When Be on Ga's site next to Fe on Ga's site in wurtzite GaN (space group P63mc) (charge 0, spin 3, about C1 symmetry, nucleus: Ga with 4 N at 1.94 to 1.96 Å, 3.22 Å from the atom with the most spin) is calculated with r2SCAN on HSE06 geometries (remark: a state with opposed spins is lower; not HSE06's ground state; the isotropic part lacks core polarization; in a test radical the isotropic part was over 25% off the all-electron value), the gallium-69 contact hyperfine constant is 6.84 MHz and the b(⁶⁹Ga) (axial hf term, A∥ = a + 2b) is 0.87 MHz.

When a Zn substitutional on Ga next to an Al substitutional on Ga in monoclinic Ga₂O₃ (charge 0, spin 1/2, on the Ga site with 4 O at a mean 1.84 Å and the Ga site with 6 O at a mean 2.00 Å, about C1 symmetry, nucleus: Ga with 4 O at 1.83 to 1.86 Å, 3.22 Å from the atom with the most spin) is calculated with r2SCAN on HSE06 geometries (remark: the isotropic part lacks core polarization; in a test radical the isotropic part was over 25% off the all-electron value), the gallium-69 contact hyperfine constant is -27.7 MHz and the b(⁶⁹Ga) (axial hf term, A∥ = a + 2b) is 0.73 MHz.